DFT results

amorphous In-Ga-Zn oxide (In:Ga:Zn = 5:1:3), In atom (bonded to 6 O; 2.71 Å from the defect) at interstitial H (charge +1; as a hydroxyl; nearest metals In at 2.5 Å, In at 2.6 Å, In at 2.7 Å, In at 2.7 Å and In at 3.0 Å) / HSE06 on r²SCAN geometries (remark: such values missed their lab check, which had only other elements; a learned potential made the glass) / ¹¹⁵In nuclear quadrupole coupling constant (C_Q) -285 MHz
gaseous CF3COMe⁻, doublet, anion of: 1,1,1-trifluoroacetone / ωB97X-D3(BJ) / longest C–F bond distance 1.413 angstrom
protonolysis reaction TaF5 + HN(CH3)2 → Ta(N(CH3)2)F4 + HF in the gas phase / transition-state theory with Eckart tunneling on r²SCAN-D4//ωB97X-D3(BJ) (remark: the same calculation in ωB97M-V missed its lab check on rates; the pair may be trapped as a complex) / log₁₀[k∞(100 °C)/(cm³ molec⁻¹ s⁻¹)] -19.9 / log₁₀[k∞(200 °C)/(cm³ molec⁻¹ s⁻¹)] -18.5 / log₁₀[k∞(300 °C)/(cm³ molec⁻¹ s⁻¹)] -17.6 / log₁₀[k∞(400 °C)/(cm³ molec⁻¹ s⁻¹)] -16.9
amorphous InGaZnO4 of low density (5.53 g/cm³), O atom (neighbours Ga at 1.92 Å (which has 4 O), Zn at 1.98 Å (4 O), In at 2.27 Å (4 O), In at 2.33 Å (6 O); 3.16 Å from the defect) at an O vacancy (charge +1; the missing O was bonded to 1 In, 1 Ga and 1 Zn; nearest metals In at 2.3 Å, Zn at 2.3 Å, Ga at 2.6 Å, Zn at 3.2 Å and Zn at 3.4 Å) / DFT (r2SCAN) (remark: not checked against measurements; a learned potential made the glass; it may ionize in a larger cell) / A_iso(¹⁷O) -74.4 MHz / ¹⁷O hyperfine tensor eigenvalue closest to zero -67.2 MHz / ¹⁷O hyperfine tensor eigenvalue of second-largest magnitude -67.3 MHz / largest-magnitude principal value of the ¹⁷O hyperfine tensor -88.9 MHz
gaseous GaClBr2, name: dibromochlorogallium / r²SCAN-D4//ωB97X-D3(BJ) (remark: not checked against measurements) / ionization energy (adiabatic) 10.33 eV / vertical electron affinity (VEA) 0.74 eV / adiabatic electron affinity (AEA) 2.09 eV / vertical detachment energy (VDE) of the anion 3.23 eV
single N-for-O substitution in an amorphous oxide with cation composition In:Ga:Zn = 10:1:1, charge 0, with N bonded to Ga at 1.87 Å, Zn at 1.95 Å, In at 2.20 Å / DFT (r2SCAN) (remark: a learned potential made the glass) / Bader charge on that N atom -1.13 e
bare W(110), C atom (bonded to 2 C, and to 3 W of the surface; one of 2 alike) of intact adsorbed 3-hexyne, coverage 0.88 per nm² / r²SCAN on r²SCAN+rVV10 geometries / ground-state q_Bader(C) -0.62 e / C Bader charge (core-hole state, incl. hole charge) -1.37 e / extra electrons in the adsorbate's Bader volumes with the core hole relative to the ground state (overestimate of charge transfer) 0.91
gaseous Hf(NMe2)3(OEt), name: tris(dimethylamido)(ethoxo)hafnium / binary-encounter-Bethe (BEB) theory on Hartree-Fock orbitals with an ωB97M-V threshold (remark: not checked against measurements; Hartree-Fock's electronic state may differ from DFT's) / maximum total EI cross section 34.1 Å² / electron impact energy at maximum σ_ion 78 eV
gas-phase ion-pair dissociation e⁻ + MoH2Cl → MoH2⁺ (rearranged) + Cl⁻ + e⁻ / CCSD(T)//ωB97X-D3(BJ) (remark: not checked against measurements) / 0 K thermochemical threshold energy 7.40 eV
β-Si3N4(0001) with 6.0 NH2 and 6.0 NH per nm², Ga atom (in C2H6Ga; bonded to 2 C, and to N of the surface) of the adsorbed product of the step N-H* + GaMe3 → N-GaMe2* + CH4, coverage 0.67 per nm² / PBEsol ΔSCF on r²SCAN+rVV10 geometries (remark: its lab check passed, but had no case like this; its calibration, in a metal, may not carry over; the product may have lower forms) / Ga 2p3/2 core ionization energy (relative to the vacuum level of the surface with no adsorbate, calibrated using one experimental peak) 1121.47 eV
adsorbed Al(Me-amd)(C2H5) on IrAl(110) with Al/Ir termination, Me-amd: N,N'-dimethylacetamidinate / rev-vdW-DF2 (remark: this method missed its lab check) / formation energy referenced to solid Al and gas-phase CH4, NH3 and H2 2.50 eV
the gas-phase ion-pair formation e⁻ + ZnEt(SMe) → Zn(SMe)⁻ + C2H5⁺ + e⁻ / CCSD(T)//ωB97X-D3(BJ) (remark: not checked against measurements) / 0 K thermochemical threshold energy 9.35 eV